## Ru(C6H6) on the Al-terminated (100) surface of RuAl
rev-vdW-DF2 results
total net Bader charge summed over the adsorbate atoms: -1.63 e
work-function difference between the surface with and without the adsorbate, one adsorbate per 1.07 nm²: -0.17 eV
highest adsorbate normal-mode frequency (harmonic approximation): 3100 cm^-1